hcp Ag, hexagonal close-packed starting structure / MEAM (force field) / energy relative to the fcc structure: 4.61 meV/atom
Ni [P6/mmm] / MACE-MPA-0 (machine-learned potential) / energy relative to the fcc structure: 106.7 meV/atom